With r²SCAN, we obtain for an N vacancy with added S near the interface of SiO2 on Si3N4 (1.1 Å into the amorphous SiO2 from interface 1) (remark: one site in one model; the defect moves or rebonds away from this site; its rebonding leaves an atom further out short of a bond; not checked against measurements) an Eb(S) at constant q = +1 (vs. free S atom, Eb > 0 means bound) of 3.24 eV, an Eb(S) at constant q = 0 (vs. free S atom, Eb > 0 means bound) of 2.53 eV, an Eb(S) at constant q = -1 (vs. free S atom, Eb > 0 means bound) of 2.92 eV, a binding energy of S relative to a free S atom (positive if bound), Fermi level at the VBM of amorphous Si3N4 of 3.24 eV, a binding energy of S relative to a free S atom (positive if bound), Fermi level at midgap of amorphous Si3N4 of 2.75 eV and a dissociation energy for release of a free S atom, EF = E_CBM of a-Si3N4 of 2.92 eV.
Calculations on the band of the Si-O stretch of OH bonded to Si (mixed with the motion of the slab's own bonds; bend of OH bonded to Si; the 2nd highest in wavenumber of 3 such; 2 modes per cell) at the reacting site after the step O-H* + HfCl4 → O-HfCl3* + HCl on α-quartz SiO2(10-10) with 7.6 vicinal silanols per nm² (lateral cell size 1.3 nm²) with r2SCAN+rVV10 (remark: not checked against measurements; the product may have lower forms; less sure, as it couples to atoms that were held) yield an IR intensity per cell with the field normal to the surface of 100 km/mol.
Calculations on the band of the antisymmetric Si-C stretch of CH3 bonded to Si (mixed with the rock of CH3 bonded to Si; one mode per cell) at the reacting site after the step S-H* + SiMe3(NMe2) → S-SiMe3* + HNMe2 on zinc-blende ZnS(110) slab bearing two intact H2S, one SH and one H for every three surface Zn atoms (lateral cell size 1.2 nm²) with r2SCAN+rVV10 (remark: the product may have lower forms) yield a d_avg of the bonds involved in the stretching mode of 1.855 Å, an axial component of the bond's Cartesian interatomic force constant of 15.3 eV/Å² and a participation of the named motion in the band of 58 %.
With r2SCAN molecular dynamics, we obtain for one impact of a neutral 25 eV Ar atom on Al(100) without adsorbates (impact along the surface normal, target point offset 0.1 Å from the highest Al, lateral distances 0.10 Å to top Al and 1.90 Å to subsurface Al (2.1 Å deep), substrate temperature 0 K) (remark: one trajectory, not a mean) a final KE of the retained atoms (t = 346 fs) of 2.97 eV, a ΔE_pot(t_end = 346 fs) of 4.59 eV and a cumulative energy removed by heat-bath damping at the end of the run (t = 346 fs) of 15.85 eV.
With PBEsol ΔSCF on r2SCAN+rVV10 geometries, we obtain for an I atom (bonded to Si, and to Ru of the surface; one of 3 alike) of intact adsorbed SiI4 on Ru(0001), with a quarter layer of O in hcp hollows (2×2) (coverage 0.99 per nm²) (remark: not checked against measurements; at best metastable, as a reacted form is lower) an I 3d5/2 binding energy shift relative to I bonded to Si in gas-phase SiI4 (work function of the adsorbate-free surface added) of -1.48 eV.
With r2SCAN+rVV10, we obtain for initially clean m-WO3(001) with an adsorbed HF density of 1.8 × 10¹⁴ cm⁻² (lateral cell area of 1.08 nm²) a pre-modification mean Bader charge of surface O that becomes bonded to 2 added H of -0.79 e and a Q_Bader (mean, after modification) of surface O bonded to 2 added H of -1.22 e.
With HSE06 on r2SCAN geometries, we obtain for Fe_B at the As core of the 90° Shockley partial dislocation in BAs (F-43m) (Burgers vector 1/6⟨112⟩, line along ⟨110⟩, glide plane (111), core structure: glide set, with the double-period reconstruction, one defect per 13.5 Å of line) (remark: the same calculation in r2SCAN missed its lab check in Si; the core shifts or is rebuilt, so it depends on the defects' spacing; includes the potential of a charged line, which depends on the cell) a dislocation binding energy for a Fermi level 0.13 eV above the valence band maximum, positive if attractive of 1.63 eV and a dislocation binding energy for a Fermi level 0.89 eV above the valence band maximum, positive if attractive of 2.84 eV.
Calculations on S trapped at a vacancy of Ir in IrO2 (P42/mnm) (S next to 3 O) with RPBE on rescaled r2SCAN geometries (remark: not checked against measurements) yield a binding energy of interstitial sulfur to the vacancy excluding ZPE (positive for attraction) of 4.07 eV and a S–vacancy binding energy (relative to interstitial S, positive for attraction, with r2SCAN ZPE correction) of 4.09 eV.
Calculations on H at an interstitial site in amorphous In-Ga-Zn oxide (In:Ga:Zn = 1:1:4 at. ratio) (independent structural model 1 with 156 atoms) with HISS + transition-state theory with r2SCAN prefactors (remark: a learned potential made the glass; the activation energy is too high, to judge by measurements) yield a log10 of the pre-exponential factor of the diffusion coefficient in cm²/s, q = +1, from 100 to 400 °C of -0.8.
Calculations on WSSe (Se-W-S upward) sliding atop WSSe (S-W-Se upward) from AbA BcB to AbA CaC stacking (compressive normal stress of 1 GPa across the layers, letters run bottom to top, capital letters denote anions) with LDA (remark: not checked against measurements) yield a 2D elastic tensor component C11 of one layer of 145.8 N/m and a 2D elastic tensor component C12 of one layer of 27.4 N/m.
Calculations on a Zn atom (bonded to 4 O; 3.13 Å from the defect) at an O vacancy holding one H (charge -1; as H on metal; the missing O was bonded to 1 In and 3 Zn; nearest metals In at 1.6 Å, Zn at 2.0 Å, Zn at 2.0 Å, Zn at 2.2 Å and Zn at 3.1 Å) in a-In–Ga–Zn–O with cation ratio In:Ga:Zn = 2:1:3 with LAK on r2SCAN geometries (remark: such values missed their lab check; a learned potential made the glass; it may ionize in a larger cell; metals trap two of the electrons, and in HSE06 such forms are almost never as stable as charge +1) yield a C_Q(⁶⁷Zn) of 18.1 MHz.
With r²SCAN, we obtain for mode I cleavage on (211) in CaO (Fm-3m) (calcium and oxygen in the top layer of each fracture surface, split between planes spaced 0.98 Å apart) a largest magnetic moment on any atom after rigid separation by 3.6 Å of 0.24 μ_B and a largest magnetic moment on any atom after complete rigid separation of 0.38 μ_B.